Calculated properties

## Hf2Mn5B4 (Fmmm)
r²SCAN results
enthalpy of formation: -0.36 eV per atom

## Pm6IO12 (No. 148)
r²SCAN results
enthalpy of formation: -3.03 eV per atom

## Li2TlAsBr6 (R-3)
r2SCAN+rVV10 results
enthalpy of formation: -1.04 eV per atom

## La5YMg2 (No. 139)
r²SCAN results
enthalpy of formation: 0.01 eV per atom

## Fr2Pd3S4 (Fmmm)
r2SCAN+rVV10 results
enthalpy of formation: -0.87 eV per atom

## CsLiCd2Br6 (C2/c)
r2SCAN+rVV10 results
enthalpy of formation: -1.35 eV per atom

## TmCrB4 (No. 55)
r²SCAN results
enthalpy of formation: -0.75 eV per atom

## NdSmGeBr2 (No. 156)
r2SCAN+rVV10 results
enthalpy of formation: -1.69 eV per atom

## IrPd2Bi4 (C2/m)
r²SCAN results
enthalpy of formation: -0.14 eV per atom

## Gd2Ti2O5Te2 (No. 139)
r2SCAN+rVV10 results
enthalpy of formation: -2.92 eV per atom

## FeCoIr2 (P4/mmm)
r²SCAN results
enthalpy of formation: -0.06 eV per atom

## La2Zn3In3 (No. 47)
r²SCAN results
enthalpy of formation: -0.35 eV per atom